- spinel CoCr2O4 (Fd-3m): HSE06+D3 (remark: D3 may have made this false) static dielectric constant 10